* gaseous VCl3(OSiMe3)⁻, triplet, anion of: trichloro(trimethylsiloxo)vanadium: ωB97X-D3(BJ) ZPE correction 3.251 eV
* tetragonal WSi₂ (I4/mmm, #139), Nb diffusing by the vacancy mechanism, on the W sublattice, in a pair with one W vacancy: optB86b-vdW on r2SCAN geometries (remark: not checked against measurements; may not be converged with the cell's size; a structure wasn't relaxed in its final electronic state) Eb(solute–vacancy), with Eb > 0 for attraction 0.01 eV
* single Zr_Rh defect on a site 4.5 Å under the stepped (211) surface of Rh: rev-vdW-DF2 (remark: this method missed its lab check on pure metals) ΔE_sub (Zr from Zr(s), Rh to Rh(s)) -1.96 eV
* the reaction BH3* → BH2* + H* on Mo(110) precovered with 2.3 (Cp) per nm², 1.75 nm² cell: r2SCAN+rVV10//rev-vdW-DF2 (remark: the same calculation in rev-vdW-DF2 missed its lab check on clean surfaces' barriers; the barrier may be too high, as the path starts above the reactants' lowest state; any barrier to entering the layer is left out) transition-state energy referenced to the vapor-phase reactant -2.86 eV
* a-SiO₂ with 4.1 surface OH sites per nm², band of the C-H stretch of CH2 bonded to C and N (the 3rd highest in wavenumber of 3 such; one mode per cell) at the reacting site after the step O-H* + SiMe3(NC4H8) → O-SiMe2(NC4H8)* + CH4, simulation cell of 1.5 nm²: rev-vdW-DF2 (remark: not checked against measurements; one small patch, and a learned potential made the glass; the product may have lower forms) IR intensity per cell with the field normal to the surface 19 km/mol
* Hf substituting for one N atom in the first atomic plane of the N-terminated (101̄1) surface of TaN in the ε phase, Hf shifts off the site during geometry optimization: BEEF-vdW on rescaled rev-vdW-DF2 geometries (remark: the same calculation in rev-vdW-DF2 missed its lab check on pure metals) substitution energy of Hf for N, Hf from solid Hf, N returned to gaseous NH₃ minus 3/2 H₂ 2.89 eV
* indium zinc oxide (amorphous, 1 In per 3 Zn), O atom (bonded to 1 In and 3 Zn; 3.47 Å from the defect) at an O vacancy (charge 0; the missing O was bonded to 4 Zn; nearest metals Zn at 1.6 Å, Zn at 1.8 Å, Zn at 1.9 Å, Zn at 2.1 Å and Zn at 3.5 Å): HSE06 on r2SCAN geometries (remark: such values missed their lab check; a learned potential made the glass) NQCC C_Q for ¹⁷O -1.75 MHz
* surface-hydroxylated anatase TiO₂(001) (4.7 OH_t/nm²), surface O atom (bonded to H and Ti, and to Al of the adsorbate; donating an H bond to O; level with the adsorbate-free surface's top heavy atom) beside intact adsorbed AlCl3, adsorbed at an areal density of 0.78/nm²: r2SCAN ΔSCF on r2SCAN+rVV10 geometries (remark: its lab check passed, but had no case like this; the real surface's full reconstruction is left out) O 1s BE (vs. E_vac of the adsorbate-free surface, one-point calibration to experiment) 537.28 eV, O 1s core-level shift with respect to the substrate line 1.63 eV, ΔBE_initial(O 1s) vs. substrate peak 0.37 eV, final-state term of ΔEB(O 1s) relative to the substrate peak 1.26 eV